Computed values

Formula & Space group & Theory & Isotropic shear modulus μ (Hill approximation) [GPa] & Young's modulus (Voigt–Reuss–Hill average) [GPa] & C11 [GPa] & C12 [GPa] & C13 [GPa] & C33 [GPa] \\
\hline
LuAl3O6 & R3, no. 146 & SevenNet-l3i5 (machine-learned potential) & 101.5 & 258.6 & 362.4 & 157.5 & 98.83 & 303.9 \\